Crystal  System  Functional  Mean nearest-neighbor separation [Å]  Film thickness (nucleus to nucleus) [Å]  Closest atom–atom distance [Å]
D022 NbNi3(100)  d_slab = 7.2 Å  DFT-PBEsol  2.467  5.366  2.444